Computed values

PBE+D3 predicts that Au substituting for Cd (next to 1 S and 3 Se) in Cd2Zn2S3Se (P3m1) (1 in 8) (remark: doubtful: the moment doesn't fit the electron count, so bands are partly filled on this k-mesh) has a total spin magnetic moment of the cell of 0.556 μB and a highest spin moment of any atom of 0.140 μB.